When Ti5NiBSi2 (Amm2) is calculated with GGA-PBE (remark: doubtful: it includes the strain energy of another functional's geometry), the energy of mixing from Ti6BSi2 and Ni6BSi2 in the P-62m structure is -3.508 meV/atom.